Calculations on rhombohedral IrTlO<sub>3</sub> [R-3] with r2SCAN+rVV10 yield an occupation n_2p per O atom of 4.8 and an O 2p-band center vs. E<sub>F</sub> (occupied states) of -4.55 eV.
Calculations on Y2Ni4SbAs3 [P-4m2] with r2SCAN meta-GGA yield an occupation n_4d per Y atom of 2.2, an Y 4d-band center vs. E<sub>F</sub> (occupied states) of -3.03 eV, an occupation n_3d per Ni atom of 8.9, a Ni 3d-band center vs. E<sub>F</sub> (occupied states) of -2.15 eV, an occupation n_5s per Sb atom of 1.6 and a Sb 5s-band center vs. E<sub>F</sub> (occupied states) of -10.38 eV.
Calculations on tetragonal Ag<sub>4</sub>Mg<sub>2</sub>La [I4/mmm] with r2SCAN meta-GGA yield an occupation n_5d per La atom of 2.6, a La 5d-band center vs. E<sub>F</sub> (occupied states) of -2.22 eV, an occupation n_4f per La atom of 0.2, a La 4f-band center vs. E<sub>F</sub> (occupied states) of -1.98 eV, an occupation n_4d per Ag atom of 9.8 and an Ag 4d-band center vs. E<sub>F</sub> (occupied states) of -5.13 eV.
With r2SCAN meta-GGA, we obtain for Ca2CoSn8 [P4/mmm] an occupation n_3d per Co atom of 8.0, a Co 3d-band center vs. E<sub>F</sub> (occupied states) of -1.66 eV, an occupation n_5s per Sn atom of 1.6, a Sn 5s-band center vs. E<sub>F</sub> (occupied states) of -7.09 eV, an occupation n_5p per Sn atom of 2.7 and a Sn 5p-band center vs. E<sub>F</sub> (occupied states) of -3.21 eV.
Calculations on monoclinic IrLu<sub>2</sub>LiO<sub>6</sub> [P2<sub>1</sub>/c] with r2SCAN meta-GGA yield an occupation n_5d per Lu atom of 1.2, a band center ε_5d − E<sub>VBM</sub> of occupied Lu states of -4.28 eV, an occupation n_4f per Lu atom of 14, a band center ε_4f − E<sub>VBM</sub> of occupied Lu states of -3.20 eV, an occupation n_5d per Ir atom of 6.4 and a band center ε_5d − E<sub>VBM</sub> of occupied Ir states of -4.62 eV.
With r2SCAN meta-GGA, we obtain for rhombohedral AlCr<sub>3</sub>Ta<sub>2</sub> [R-3m] an occupation n_5d per Ta atom of 4.0, a Ta 5d-band center vs. E<sub>F</sub> (occupied states) of -2.03 eV, an occupation n_3d per Cr atom of 5.2, a Cr 3d-band center vs. E<sub>F</sub> (occupied states) of -1.82 eV, an occupation n_3p per Al atom of 2.3 and an Al 3p-band center vs. E<sub>F</sub> (occupied states) of -3.25 eV.
Calculations on monoclinic C<sub>10</sub>H<sub>8</sub>I<sub>2</sub>N<sub>2</sub>O<sub>2</sub>Pb [C2/c] with r2SCAN+rVV10 yield an occupation n_5p per I atom of 5.5 and a band center ε_5p − E<sub>VBM</sub> of occupied I states of -0.84 eV.
With r2SCAN meta-GGA, we obtain for orthorhombic Au<sub>10</sub>BaSb [Pmmm] an occupation n_5p per Sb atom of 3.4 and a Sb 5p-band center vs. E<sub>F</sub> (occupied states) of -2.47 eV.
Calculations on rhombohedral Zn<sub>15</sub>Ag<sub>2</sub>Y<sub>2</sub> [R-3m] with r2SCAN meta-GGA yield an occupation n_4d per Y atom of 2.9, an Y 4d-band center vs. E<sub>F</sub> (occupied states) of -2.09 eV, an occupation n_4d per Ag atom of 9.8, an Ag 4d-band center vs. E<sub>F</sub> (occupied states) of -5.31 eV, an occupation n_3d per Zn atom of 10 and a Zn 3d-band center vs. E<sub>F</sub> (occupied states) of -7.72 eV.
Calculations on hexagonal In<sub>3</sub>MnLa<sub>3</sub>Ge<sub>2</sub> [P-62m] with r2SCAN meta-GGA yield an occupation n_5d per La atom of 2.2, a La 5d-band center vs. E<sub>F</sub> (occupied states) of -2.26 eV, an occupation n_4f per La atom of 0.2, a La 4f-band center vs. E<sub>F</sub> (occupied states) of -1.64 eV, an occupation n_3d per Mn atom of 5.5 and a Mn 3d-band center vs. E<sub>F</sub> (occupied states) of -3.33 eV.
Calculations on CdAl2Se4 [Fd-3m] with r2SCAN meta-GGA yield an occupation n_4d per Cd atom of 10, a band center ε_4d − E<sub>VBM</sub> of occupied Cd states of -7.97 eV, an occupation n_3p per Al atom of 1.7, an occupation n_4p per Se atom of 4.7 and a band center ε_4p − E<sub>VBM</sub> of occupied Se states of -2.24 eV.
With r2SCAN meta-GGA, we obtain for tetragonal AuPt<sub>6</sub>Fe [P4/mmm] an occupation n_3d per Fe atom of 6.4, a Fe 3d-band center vs. E<sub>F</sub> (occupied states) of -4.14 eV, an occupation n_5d per Pt atom of 9.0, a Pt 5d-band center vs. E<sub>F</sub> (occupied states) of -3.38 eV, an occupation n_5d per Au atom of 9.6 and an Au 5d-band center vs. E<sub>F</sub> (occupied states) of -4.46 eV.
Calculations on orthorhombic MnZnMg<sub>14</sub>O<sub>16</sub> [Pmmm] with r2SCAN+U yield an occupation n_3d per Zn atom of 9.9, a band center ε_3d − E<sub>VBM</sub> of occupied Zn states of -5.93 eV, an occupation n_3d per Mn atom of 5.2, a band center ε_3d − E<sub>VBM</sub> of occupied Mn states of -2.62 eV, an occupation n_2p per O atom of 5.5 and a band center ε_2p − E<sub>VBM</sub> of occupied O states of -3.96 eV.
Calculations on trigonal Cu<sub>2</sub>ScYGe<sub>2</sub> [P-3m1] with r2SCAN meta-GGA yield an occupation n_4s per Ge atom of 1.4, a Ge 4s-band center vs. E<sub>F</sub> (occupied states) of -9.22 eV, an occupation n_4p per Ge atom of 3.5 and a Ge 4p-band center vs. E<sub>F</sub> (occupied states) of -2.99 eV.
Calculations on monoclinic TiCuTlSe<sub>3</sub> [P2<sub>1</sub>/m] with r2SCAN meta-GGA yield an occupation n_6s per Tl atom of 1.9, a band center ε_6s − E<sub>VBM</sub> of occupied Tl states of -5.19 eV, an occupation n_6p per Tl atom of 0.9, an occupation n_3d per Cu atom of 9.7, a band center ε_3d − E<sub>VBM</sub> of occupied Cu states of -2.69 eV and an occupation n_3d per Ti atom of 2.7.
Calculations on cubic Mg<sub>13</sub>Ba [Fm-3c] with r2SCAN meta-GGA yield an occupation n_5p per Ba atom of 6.0 and a Ba 5p-band center vs. E<sub>F</sub> (occupied states) of -14.26 eV.
With r2SCAN meta-GGA, we obtain for orthorhombic Sn<sub>3</sub>Pt<sub>3</sub>CeLa<sub>2</sub> [Amm2] an occupation n_4f per Ce atom of 1.2, a Ce 4f-band center vs. E<sub>F</sub> (occupied states) of -0.50 eV, an occupation n_5d per Pt atom of 8.9, a Pt 5d-band center vs. E<sub>F</sub> (occupied states) of -3.76 eV, an occupation n_5s per Sn atom of 1.4 and a Sn 5s-band center vs. E<sub>F</sub> (occupied states) of -7.89 eV.
With r2SCAN+rVV10, we obtain for BaAu2GeS4 [I222] an occupation n_5p per Ba atom of 6.0, a band center ε_5p − E<sub>VBM</sub> of occupied Ba states of -13.37 eV, an occupation n_5d per Au atom of 9.6, a band center ε_5d − E<sub>VBM</sub> of occupied Au states of -3.68 eV, an occupation n_4s per Ge atom of 1.2 and a band center ε_4s − E<sub>VBM</sub> of occupied Ge states of -10.98 eV.
Calculations on trigonal SnCa<sub>2</sub>K<sub>3</sub>Cl<sub>9</sub> [P-3m1] with r2SCAN+rVV10 yield an occupation n_3p per K atom of 6.0, a band center ε_3p − E<sub>VBM</sub> of occupied K states of -13.34 eV, an occupation n_5s per Sn atom of 2.0, a band center ε_5s − E<sub>VBM</sub> of occupied Sn states of -4.06 eV, an occupation n_5p per Sn atom of 1.3 and an occupation n_3p per Cl atom of 5.7.
Calculations on trigonal Zn<sub>8</sub>Mg<sub>3</sub>Ca [P3m1] with r2SCAN meta-GGA yield an occupation n_3d per Zn atom of 10 and a Zn 3d-band center vs. E<sub>F</sub> (occupied states) of -7.76 eV.
With r2SCAN meta-GGA, we obtain for tetragonal Al<sub>4</sub>FeSc<sub>2</sub>Si<sub>2</sub> [I4/mmm] an occupation n_3d per Sc atom of 2.0, a Sc 3d-band center vs. E<sub>F</sub> (occupied states) of -2.10 eV, an occupation n_3d per Fe atom of 7.2, a Fe 3d-band center vs. E<sub>F</sub> (occupied states) of -1.78 eV, an occupation n_3p per Al atom of 2.1 and an Al 3p-band center vs. E<sub>F</sub> (occupied states) of -4.09 eV.
Calculations on orthorhombic Cu<sub>4</sub>Tb<sub>3</sub>Si<sub>4</sub> [Immm] with r2SCAN meta-GGA yield an occupation n_5d per Tb atom of 2.4, a Tb 5d-band center vs. E<sub>F</sub> (occupied states) of -2.75 eV, an occupation n_3d per Cu atom of 9.7, a Cu 3d-band center vs. E<sub>F</sub> (occupied states) of -3.40 eV, an occupation n_3p per Si atom of 3.2 and a Si 3p-band center vs. E<sub>F</sub> (occupied states) of -2.88 eV.
With r2SCAN+U+rVV10, we obtain for monoclinic VHg<sub>3</sub>Se<sub>2</sub>F<sub>6</sub> [C2/m] an occupation n_5d per Hg atom of 9.9, a band center ε_5d − E<sub>VBM</sub> of occupied Hg states of -6.27 eV, an occupation n_3d per V atom of 2.7, a band center ε_3d − E<sub>VBM</sub> of occupied V states of -4.00 eV, an occupation n_4p per Se atom of 4.6 and a band center ε_4p − E<sub>VBM</sub> of occupied Se states of -2.79 eV.
With r2SCAN+rVV10, we obtain for monoclinic Au<sub>2</sub>Cs<sub>6</sub>BrCl<sub>3</sub> [C2/m] an occupation n_3p per Cl atom of 5.8 and a band center ε_3p − E<sub>VBM</sub> of occupied Cl states of -1.79 eV.